{"formula": "zinc-blende ZnSe", "sg": "F-43m", "case": "As on Se's site, charge -1, no free-carrier scattering, 1e20 defects/cm³, 300 K, relaxation-time approximation", "xc": "r2SCAN + T-matrix and Boltzmann transport", "remark": "this method missed its lab check on dopants that give free carriers; the defect's scattering is probably a little low; the change in the bonds probably reaches beyond the atoms calculated", "phonon frequency at 50% thermal conductivity accumulation [THz]": 1.4, "cutoff phonon mean free path for 50% accumulation of κ_lat [nm]": 120}
{"formula": "single Co adatom on Ru(0001) with 0.25 ML Pd substituted into the top layer", "xc": "DFT (PBEsol)", "remark": "not checked against measurements; the added element's arrangement is assumed", "Ea for hopping along the fast-diffusion direction [eV]": 0.884}